compound & space group & system & functional & remark & result \\
\hline
beta-NaFeO2-type magnesium silicon nitride & - & sodium replacing magnesium (Na_Mg), 1-in-8 replacement & TPSS & - & net spin magnetic moment per cell 0.999 Bohr magnetons; maximum local spin moment 0.234 Bohr magnetons \\
CrRh2 (0001) & P63/mmc, #194 & film thickness 19.1 Å & r2SCAN & - & vacuum work function 4.47 eV \\
ordered In0.5Ga0.5As & Pmc21, #26 & neutral vacancy on the arsenic sublattice (V_As) (site 2 of 2), relative to the pure elements, supercell of 32 atoms & r²SCAN+D3(BJ) & - & formation energy 2.93 eV \\
scandium monotelluride (110) & P4/nmm, #129 & film thickness 8.4 Å & PBEsol & - & surface formation energy 0.50 J/m^2 \\
SrAg2Te2 & C2/c & (001) surface, 6.8 Å film & HSE06 & - & calculated band gap E_g 1.69 eV \\
RhAsP & P21/c, #14 & - & PBEsol & - & bulk modulus K 169 GPa \\
Hf2V2S4TeSe3 & - & 2D sheet & r2SCAN & doubtful & vacuum work function 5.66 eV \\
Ag2Zn3Al2 & C2/m, #12 & - & PBEsol+D3(BJ) & - & mean density of states in a window of roughly ±0.4 eV centred on E_F 0.316 states/eV per atom \\
La3In2Ge (10-10) & P-3m1, #164 & film thickness 9.3 Å & PBEsol & - & mean density of states in a window of roughly ±0.2 eV centred on E_F 1.028 states/eV per atom \\
GaAlSe3 & - & neutral antisite aluminum on the gallium sublattice (Al_Ga) in a sheet, simulation box of 30 atoms & GAM & doubtful & E_vac − E_CBM 4.24 eV \\
Sc3Pd2 & R-3, #148 & lutetium replacing scandium (Lu_Sc) (10-fold site), 1-in-18 replacement & PET-OMat-S (machine-learned potential) & - & energy of substitution -0.07 eV \\
Ti2In5 & - & (100) surface slab, ~10 Å thick, outermost In replaced by Ga & HSE06 & - & magnetic moment 0.31 Bohr magnetons per atom \\